[r²SCAN] La2FeIr4P3 (P-4m2): DOS(EF) (with SOC) = 0.33 per eV per atom, cohesive energy including spin-orbit coupling = 5.77 eV per atom
[r²SCAN] Ir2SnP (P2_1/c): DOS(EF) (with SOC) = 0.03 per eV per atom
[r2SCAN+rVV10] Y8SiBi5 (I-4): DOS(EF) (with SOC) = 0.45 per eV per atom
[r²SCAN] Sr3Pt7Al2 (R-3m): DOS(EF) (with SOC) = 0.40 per eV per atom
[r²SCAN] In6SnBi (P4/mmm): DOS(EF) (with SOC) = 0.47 per eV per atom
[r²SCAN] LaMg3Ir (P2_1/m): DOS(EF) (with SOC) = 0.50 per eV per atom, cohesive energy including spin-orbit coupling = 3.44 eV per atom
[r²SCAN] NiCuAuZn (Pmmm): DOS(EF) (with SOC) = 0.25 per eV per atom
[r²SCAN] Pd6InTe2 (P-62m): DOS(EF) (with SOC) = 0.38 per eV per atom
[r²SCAN] Fe8Pt (I4/mmm): DOS(EF) (with SOC) = 0.42 per eV per atom, cohesive energy including spin-orbit coupling = 4.77 eV per atom
[r²SCAN] ScSb2 (Pnma): DOS(EF) (with SOC) = 0.46 per eV per atom
[r²SCAN] SrAu2Si2 (P4/nmm): DOS(EF) (with SOC) = 0.38 per eV per atom
[r2SCAN+rVV10] Tl2Cu2MnTe4 (C2/m): DOS(EF) (with SOC) = 0.45 per eV per atom
[r²SCAN] La2Ce3PuN6 (C2/m): DOS(EF) (with SOC) = 0.74 per eV per atom
[r2SCAN+rVV10] TlEu2Se3 (Immm): DOS(EF) (with SOC) = 1.17 per eV per atom
[r²SCAN] YbCo2Ge2 (I4/mmm): DOS(EF) (with SOC) = 1.32 per eV per atom
[r²SCAN] BaRhPuS3 (Cmcm): DOS(EF) (with SOC) = 0.28 per eV per atom